DFT results

Q: What does PBEsol give for In₂GaN₃ [P-3m1] (remark: without LO-TO splitting)?
A: The top zone-centre optical mode is 558 1/cm.